PH3 on the clean Ta-terminated (0001) surface of θ-TaN (undissociated, 1.12 molecules/nm²) was studied in r2SCAN+rVV10 (remark: partly dissociated, with a bond stretched by over 18%; the surface is metastable, as it has a lower form; at best metastable, as a reacted form is lower in r2SCAN+rVV10), where its shortest P_ads–Ta_surf bond distance equals 2.43 angstrom, its shortest H_ads–Ta_surf bond distance equals 1.90 angstrom and its largest change in P-H bond length on adsorption equals 0.279 angstrom.